Computed values

Calculations on the (001) surface plane of MoGaAl in I4_1/amd, no. 141 with r²SCAN yield an adsorption energy of whole H2 in r2SCAN of -0.67 eV.